CaPbTi2O6 (space group P4mm), +1.5% uniaxial strain along [110]
functional: r2SCAN meta-GGA
orientationally averaged effective hole mass (harmonic average): 0.544 m_e

trigonal Sc2Ge2Se5 (space group P-3m1)
functional: rev-vdW-DF2
orientationally averaged effective hole mass (harmonic average): 0.680 m_e

orthorhombic LaNbN2Br2 (space group Pmm2)
functional: GGA-PBEsol
remark: doubtful
orientationally averaged effective hole mass (harmonic average): 0.862 m_e

NaHSn2O5 (space group Cm), on the lattice of NaHZr2O5
functional: GGA-PBE
remark: doubtful: the gap is so narrow that the bands may be inverted
orientationally averaged effective hole mass (harmonic average): 0.628 m_e